DFT results

formula	symmetry	system	method	volume [Å³/atom]
Sn2Ni3Co	P-3m1	ε_biax = -2.4% in the (0001) plane	PET-OMat-S (machine-learned potential)	13.4